Calculated properties

H interstitial at SiO2/polar Al0.25Ga0.75N interfaces, a-SiO2, 1.0 Å from interface 1 on metal-polar Al0.25Ga0.75N(0001), 1 O neighbours for q = +1, 1 Ga neighbours for q = -1 / DFT-HSE06 (remark: one site in one model; a metastable level; the H stays a proton, with its electrons on the stack's own atoms; this method missed its lab check) / thermodynamic charge transition level ε(+1/0) referenced to the Al0.25Ga0.75N valence band maximum: 3.57 eV / E_CBM(Al0.25Ga0.75N) − ε(+1/0): 0.15 eV / Et − Ev (+1/0), a-SiO2: 4.56 eV / conduction band minimum of amorphous SiO2 minus the (+1/0) charge transition level: 2.91 eV / thermodynamic charge transition level ε(0/-1) referenced to the Al0.25Ga0.75N valence band maximum: 2.10 eV / E_CBM(Al0.25Ga0.75N) − ε(0/-1): 1.62 eV